Calculated properties

r²SCAN predicts that Lu2FeIr3 (P63/mmc) has a magnetic moment of 0.00 μB/atom.

r2SCAN linear response, mean field gives orthorhombic CsFe2Te3 (Cmcm) (transition: Néel) a mean-field Néel temperature T_N from linear-response theory of 1555 K.